DFT results

* In3AlO6 in R3, no. 146, -1.6% biaxial strain in the (0001) plane: LDA (remark: doubtful) E(ε) − E(0) 7.564 meV/atom
* Ag2ZnSnS4 in I-42m, -1.5% biaxial strain in the (110) plane: HSE06@PBE computed minimum direct band gap 1.181 eV
* NbMn in R-3m: PBE density of states within about 0.2 eV of the Fermi energy 0.998 states/eV per atom, avg. Fermi velocity v_F 4.450 10⁵ m/s
* KBiO2 in R-3m, no. 166: PW91 reciprocal of the direction-averaged inverse hole effective mass 2.132 mₑ
* ScInGa2O6 in Cm, no. 8, +2% biaxial strain in the (001) plane, other dimensions held: LDA average electron effective mass 0.24 mₑ
* molybdenum disulfide, isolated sheet, -1% uniaxial strain along a shortest lattice vector: PBE ionization potential (IP) 5.9 eV
* Cs2MnS2 in Ibam, no. 72, -1.5% uniaxial strain along [001]: WC maximum site-projected spin moment 4.269 μB
* Ge3Si in P-6m2: GFN1-xTB (tight binding) (remark: without LO-TO splitting) highest-frequency Γ mode without LO–TO splitting 369 cm^-1